Calculated properties

formula, space group, system, method, remark, result
Zr₆RhBi₂, "P6̄2m, No. 189", "point defect Pb_{Bi}, sublattice concentration 1/6", r2SCAN, -, DOS near EF (about ±0.4 eV) 0.823 states/eV per atom
Pt2In3, P-3m1, "Mg substituting for In (6-fold site), 1 in 18", PBEsol, -, DOS near EF (about ±0.4 eV) 0.244 states/eV per atom
Bi₂CuO₄, "I4/mmm, No. 139", "point defect Au_{Cu}, sublattice concentration 1/5", BEEF-vdW, -, DOS near EF (about ±0.4 eV) 0.212 states/eV per atom
SrMg₂PtSi, "I4mm, No. 107", "point defect Ag_{Pt}, sublattice concentration 1/5", HSE06, -, DOS near EF (about ±0.4 eV) 0.315 states/eV per atom
Mg₅Ag₄Cu, "P4/mmm, No. 123", "point defect Ni_{Ag} (8-fold site), sublattice concentration 1/16", BEEF-vdW, -, DOS near EF (about ±0.4 eV) 0.295 states/eV per atom
VCu₅Al₂, "Pmmm, No. 47", "neutral point defect v_{Cu} (next to 4 Al, 2 Cu and 2 V), periodic cell with 32 atoms", r2SCAN+rVV10, -, DOS near EF (about ±0.4 eV) 0.326 states/eV per atom; total spin moment per cell 0.000 μB; maximum site-projected spin moment 2.123 μB
NbV₂C, "Cmcm, No. 63", "point defect W_{V}, sublattice concentration 1/12", PBEsol, -, DOS near EF (about ±0.4 eV) 0.494 states/eV per atom
YAgIn5, P4/mmm, -, r2SCAN+rVV10, -, DOS near EF (about ±0.4 eV) 0.392 states/eV per atom
LaAu₄AgGa₂, "R3̄m, No. 166", -, TM, -, DOS near EF (about ±0.4 eV) 0.371 states/eV per atom
Pt₇In₃, "P1̄, No. 2", "point defect Ni_{Pt} (site 1 of 4), sublattice concentration 1/21", r2SCAN, -, DOS near EF (about ±0.4 eV) 0.533 states/eV per atom
CaZnIn, "Pnma, No. 62", -, GAM, -, DOS near EF (about ±0.4 eV) 0.509 states/eV per atom
RuPtAl₂, "P4/mmm, No. 123", "neutral point defect Al_{Ru}, periodic cell with 32 atoms", r2SCAN+SOC, -, DOS near EF (about ±0.4 eV) 0.216 states/eV per atom
WMoRuNi, "Pmm2, No. 25", -, MGGAC, -, DOS near EF (about ±0.4 eV) 0.944 states/eV per atom
PtNi₁₂Sb₃, "P4/mmm, No. 123", -, HSE12s+SOC, -, DOS near EF (about ±0.4 eV) 0.541 states/eV per atom
RhHg₂, "P4/mmm, No. 123", "neutral point defect V_{Hg}, periodic cell with 24 atoms", LDA, -, DOS near EF (about ±0.4 eV) 0.517 states/eV per atom
PdCu₅Zn₆, "Cmmm, No. 65", -, HSEsol, -, DOS near EF (about ±0.4 eV) 0.232 states/eV per atom
TaNbC2, P4/nmm, "Hf substituting for Nb, 1 in 8", PBEsol, -, DOS near EF (about ±0.4 eV) 0.328 states/eV per atom
Mg₂AuIn, "P4/mmm, No. 123", "point defect Ca_{Mg}, sublattice concentration 1/16", r2SCAN+SOC, -, DOS near EF (about ±0.4 eV) 0.327 states/eV per atom
InGa₃N₃As, "Cm, No. 8", "point defect Si_{N} (next to 3 Ga and 1 In), sublattice concentration 1/12", LDA, -, DOS near EF (about ±0.4 eV) 0.088 states/eV per atom
Co₃Si, "P6₃/mmc, No. 194", "point defect Ru_{Co}, sublattice concentration 1/18", r2SCAN+rVV10, -, DOS near EF (about ±0.4 eV) 1.061 states/eV per atom
TiTaRu₂, "Cmmm, No. 65", -, SCAN+rVV10, -, DOS near EF (about ±0.4 eV) 0.973 states/eV per atom
Mn2FeCo, Cm, -, HSE06, -, DOS near EF (about ±0.4 eV) 0.845 states/eV per atom
HfCo₂B₂, "I4/mmm, No. 139", "point defect C_{B}, sublattice concentration 1/10", r2SCAN, -, DOS near EF (about ±0.4 eV) 0.384 states/eV per atom
TiAg₂, "P6/mmm, No. 191", "point defect In_{Ag}, sublattice concentration 1/18", HSE06, "doubtful: the cells may differ in a second way, such as a distortion that only some of them made, so their differences needn't come from the stated change", DOS near EF (about ±0.4 eV) 0.511 states/eV per atom